TiSiO4 in #141 by DFT (PBEsol) (remark: doubtful) -> mean electron effective mass 3.41 m_e
Cs2LaReN4 (cesium lanthanum rhenium nitride) in #82 by r2SCAN meta-GGA -> mean electron effective mass 0.60 m_e
TiGeO4 in P21, 2 + 2 superlattice by GLLB-SC -> mean electron effective mass 2.81 m_e
α-cristobalite GeO2 in #92 by SG4 -> mean electron effective mass 0.46 m_e
rhombohedral NbKO3 in #160 by HSE06 hybrid DFT -> mean electron effective mass 0.82 m_e
Cs2BaSrSb2 (cesium barium strontium antimonide) in #51, 2:2 superlattice by r2SCAN meta-GGA -> mean electron effective mass 0.27 m_e
TiO2 (titanium oxide) in #141 by r2SCAN meta-GGA -> mean electron effective mass 0.97 m_e; vs measured: TiO2 (anatase, I41/amd): electron mass 1 m_e (smallest effective mass, slightly oxygen-deficient)
ZnCdCa2Se2S2 in #6, 2:2 superlattice by DFT (PBEsol) -> mean electron effective mass 0.22 m_e
ScInN2 (scandium indium nitride) in #115, 1:1 superlattice by r2SCAN meta-GGA -> mean electron effective mass 0.28 m_e
YLuAg2Te4 (yttrium lutetium silver telluride) in #164, 1:1 superlattice by TASK -> mean electron effective mass 0.58 m_e
Al2SeS in #67, 2:2 superlattice by TASK -> mean electron effective mass 0.42 m_e
Sn4Ca2Se3S3 in #13, 2:2 superlattice by DFT (PBEsol) (remark: doubtful: the gap is so narrow that the bands may be inverted) -> mean electron effective mass 0.16 m_e
LiNaNb2Se6 (lithium sodium niobium selenide) in #38 by r2SCAN meta-GGA -> mean electron effective mass 0.73 m_e
SnSiO4 in #119 by LAK -> mean electron effective mass 0.32 m_e
CsBaSb (cesium barium antimonide) in #194 by vdW-DF-C09 -> mean electron effective mass 0.22 m_e
Ag2Mg2AsP in #99, 1:1 superlattice by mTASK -> mean electron effective mass 0.06 m_e
Sn2SeS in #6, 3:3 superlattice by r2SCAN+rVV10 -> mean electron effective mass 0.23 m_e
InGaV2O8 (indium gallium vanadium oxide) in #2, 2:2 superlattice by r2SCAN meta-GGA -> mean electron effective mass 2.66 m_e
CsRbCaMgSb2 in Pm, 2 + 2 superlattice by HSE06 hybrid DFT -> mean electron effective mass 0.18 m_e
ScLuH2Br4 in #164, 2:2 superlattice by vdW-DF-C09 -> mean electron effective mass 3.45 m_e
Rb2Pb2AsBi in #156 by LAK -> mean electron effective mass 0.38 m_e
AlGaTeSSe in Pc, 2 + 2 superlattice by r2SCAN meta-GGA -> mean electron effective mass 0.64 m_e
HfRbCsF4Br2 in #8, 1:1 superlattice by DFT (PBEsol) -> mean electron effective mass 1.37 m_e
Sr2CeZrN4 (strontium cerium zirconium nitride) in #13, 2:2 superlattice by HSE06 hybrid DFT (remark: doubtful) -> mean electron effective mass 0.43 m_e
Ba2CuAs in Fm-3m by mTASK -> mean electron effective mass 0.20 m_e
InHg2LiSe2S2 in #81, 2:2 superlattice by rSCAN -> mean electron effective mass 0.13 m_e
KZrO3 (potassium zirconium oxide) in #12 by DFT (PBEsol) -> mean electron effective mass 0.99 m_e
Cd4Mg2S4TeSe in #8 by r2SCAN meta-GGA -> mean electron effective mass 0.18 m_e
delafossite AgAlO2 in R-3m by vdW-DF2 -> mean electron effective mass 0.53 m_e
KAu2As in I-42d by DFT (PBEsol) -> mean electron effective mass 0.24 m_e
SnGeSi6 in I-4, 3 + 3 superlattice by r2SCAN meta-GGA -> mean electron effective mass 0.28 m_e
InCl (indium chloride) in #225 by TASK -> mean electron effective mass 0.34 m_e